According to DD-PBE0 on HSE06 geometries, a H interstitial defect paired with a F interstitial defect in baddeleyite (ZrO₂) (charge +1, spin 1/2, about C1 symmetry, nucleus: Zr with 7 O at 2.06 to 2.33 Å and 1 F at 2.25 Å, 2.23 Å from the atom with the most spin) (remark: the isotropic part lacks core polarization) has an axial hyperfine parameter b of ⁹¹Zr (defined by A∥ = a + 2b) of -1.33 MHz.